crystal & space group & case & theory & remark & result \\
\hline
*CCHCHC → *CCHCC + *H over Rh(211) & - & - & harmonic transition-state theory on r2SCAN+rVV10//rev-vdW-DF2 & the same calculation in rev-vdW-DF2 missed its lab check on barriers; the slab's lower magnetic state isn't used & log10 of the forward rate constant in s⁻¹ (200 °C) 2.5; log10 of the forward rate constant in s⁻¹ (300 °C) 4.5; log10 of the forward rate constant in s⁻¹ (400 °C) 5.9; log10 of the backward rate constant in s⁻¹ (300 °C, per site at unit coverages) 7.3 \\
bare (10$\bar{1}$0) surface of wurtzite ZnO & - & etch step PF3(g) → F (on 2 Zn) + PF2 (on 1 O and 1 Zn) (PF3 breaking its P-F bond), in-plane cell area of 1.34 nm² & RPBE//r2SCAN+rVV10 & not checked against measurements & reaction energy (from the separated reactants to the product) -0.66 eV \\
gas-phase reaction Hf(CH3O)3Cp + HOSiH2OSiH2OH → Hf(OSiH2OSiH2OH)(CH3O)2Cp + CH3OH & - & second reactant: a molecular model of a pair of neighbouring silanols; surface modeled: silica & r2SCAN-D4//ωB97X-D3(BJ) & not checked against measurements; the new group bends back onto the metal, which a surface may not allow & reaction enthalpy at 298 K -43.8 kJ/mol \\
amorphous 1:2:1 indium-gallium-zinc oxide & - & O atom (bonded to 2 In and 1 Ga at 1.83 to 2.11 Å), defect-free quenched configuration #1 & LAK on r2SCAN geometries & such values missed their lab check; a learned potential made the glass & quadrupole coupling C_Q of ¹⁷O 5.94 MHz \\
Ir & Fm$\bar{3}$m & Cr on Ir's site at the top of the slip by 1/6[11-2] on (111) & r2SCAN & - & Bader charge of Cr (on the site nearest the fault plane) 1.12 e; distance from Cr to its nearest atom (on the site nearest the fault plane) 2.662 Å; Bader charge of Cr (far from the fault) 1.13 e; distance from Cr to its nearest atom (far from the fault) 2.694 Å; relaxation volume (far from the fault) -1.5 Å³ \\
hydrogen substituting for oxygen (H_O) in amorphous InGaZnO$_{4}$ generated with a cooling rate of 270 K/ps & - & q = +1, H–Zn = 1.72 Å, H–In = 1.95 Å, nearest O at 2.62 Å from H & r2SCAN & a learned potential made the glass; this method's wavenumbers just missed their lab check & highest harmonic wavenumber of H 1422 cm-1; Bader charge of H -0.46 e \\
amorphous In-Zn oxide (In:Zn = 1:3) & - & O atom (bonded to 1 In and 3 Zn; to 1 In and 4 Zn without the defect; 3.22 Å from the defect) at an O vacancy (charge 0; the missing O was bonded to 2 In and 2 Zn; nearest metals In at 1.4 Å, Zn at 2.1 Å, In at 2.7 Å, Zn at 3.2 Å and Zn at 3.3 Å) & LAK on r2SCAN geometries & such values missed their lab check; a learned potential made the glass; includes a lasting rearrangement of the glass & quadrupole coupling C_Q of ¹⁷O -1.25 MHz \\
polar orthorhombic (Pca21) ZrO2 with Y on 12.5% of the cation sites and compensating vacancies on 3.12% of the O sites, with the dopants filling adjacent cation planes in turn, normal to the polar phase's a axis & - & stress-free, Zr28Y4O62 cell, uniform polarization reversal with oxygen crossing the cation planes, through Pbcm & r2SCAN+rVV10 & this method missed its lab check; the polar phase is strongly distorted; includes an atom's hop to another site; real films switch at far lower fields & intrinsic coercive field from the path's steepest slope (forward) 17.4 MV/cm; intrinsic coercive field from the path's steepest slope (backward) 16.1 MV/cm \\
m-HfO$_{2}$($\bar{1}$11) surface without adsorbates & - & band of the skeletal bend at Hf bonded to three Cl and two O (mixed with the antisymmetric Hf-O stretch of O bonded to four Hf; antisymmetric Hf-O stretch of O bonded to three Hf; the lower in wavenumber of 2 such; one mode per cell) at the reacting site after the step HfCl4 → HfCl3* + Cl*, simulation cell of 1.3 nm² & r2SCAN+rVV10 & the product may have lower forms; less sure, as it couples to atoms that were held & share of the named motion in the band 31 % \\
Ni(cyclo[CCHCHCHCH])(CH2CHCH2) adsorbed on Ni-terminated δ-Ni2Si(100) (axes b < a < c) & - & - & optB88-vdW//rev-vdW-DF2 & the same calculation in rev-vdW-DF2 missed its lab check & formation energy (against Ni(s), CH4(g) and H2(g)) 7.13 eV \\
amorphous WO3 with 4.1 OH per nm² (a model of tungsten's native oxide), carrying the product of Mo(CO)6 → Mo(CO)5* + CO & - & reaction Mo(CO)5* + H2 → Mo(CO)5(H2) (which leaves the surface), 1.46 nm² supercell, gas pressure 10 Pa & transition-state theory on rev-vdW-DF2//r2SCAN+rVV10 & not checked against measurements; one patch of a glass that a learned potential made; the precursor's own reaction is doubtful & log10 of the net rate per site in s⁻¹, ignoring competing reactions (150 °C) -2.8; log10 of the net rate per site in s⁻¹, ignoring competing reactions (250 °C) -1.5; log10 of the net rate per site in s⁻¹, ignoring competing reactions (350 °C) -0.6; log10 of the net rate per site in s⁻¹, ignoring competing reactions (450 °C) 0.0 \\
W$_{39}$Si$_{23}$N$_{38}$ (amorphous) & - & non-spin-polarized & RPBE on rescaled r2SCAN cells & not checked against measurements; a learned potential made the glass & density 10.66 g/cm³ \\
the gas-phase reaction WOCl4 → WOCl3 + Cl & - & - & a collision-limit estimate on r2SCAN-D4//PBE0-D3(BJ) with Lindemann falloff & not checked against measurements & log10 of an upper bound on the rate constant in s⁻¹ (300 °C, in 100 Pa of N2) -10.2 \\
α-Al$_{2}$O$_{3}$ & R$\bar{3}$c & C-C pair ($\mathrm{C_{Al}}$–$\mathrm{C_{O}}$), charge -1, C1 symmetry, local vibrational mode: the highest of 3, shared by the defect's C and C & r2SCAN & its lab check passed, but had no case like this & harmonic wavenumber 1581 cm-1; harmonic wavenumber (¹³C in place of ¹²C at both of the defect's C) 1519 cm-1 \\
the reaction WOCl4* + H* → WOCl3* + HCl* on Si-terminated tetragonal WSi2(112) & - & - & rev-vdW-DF2 & this method missed its lab check; the saddle is only one stage's, and another may be higher; a lower path, on which other bonds change too, may exist; the barrier may be far too high, as the path may not begin at the reactant's lowest pose; DFT didn't follow the whole path & activation barrier from the separately adsorbed reactants 2.00 eV \\
first TS of In-O cleavage (In$_{2}$O$_{3}$ cluster model InF$_{2}$(H$_{2}$O)-OIn(OH)$_{2}$(H$_{2}$O), etchant HF with H$_{3}$O⁺, aqueous) & - & 3 further explicit waters, etchant at 1 mol/L, its parts already together, a path on which the metal first binds the new group; at this point: In-F forms & B3LYP-D4/C-PCM & - & In-O distance (bond to the leaving group) 2.099 Å; magnitude of the imaginary frequency 113 cm-1; In-F distance (forming bond) 2.862 Å; angle between the forming bond and the bond to the leaving group 86 degrees \\